Computed values

With GGA-PBEsol, we obtain for LaSH [P63/mmc] a me* of 0.41 mₑ.

With AM05+U, we obtain for BeZn3SeTe3 [Amm2] a me* of 0.15 mₑ.

Calculations on Ga2Al2TeS3Se2 [P1, No. 1] with HISS (remark: doubtful) yield a me* of 0.27 mₑ.

Calculations on ZnAlPSe [R3m, No. 160] with rSCAN yield a me* of 0.36 mₑ.

With optB88-vdW, we obtain for ScAlN2 [R-3m, No. 166] a me* of 0.37 mₑ.

With r²SCAN, we obtain for ZrSi2C3 [Pmm2, No. 25] a me* of 0.37 mₑ.

Calculations on Ca2MgO3 [P-3m1] with r²SCAN yield a me* of 0.69 mₑ.

Calculations on KRbNaInF6 [F-43m, No. 216] with PBEsol+D3 yield a me* of 0.57 mₑ.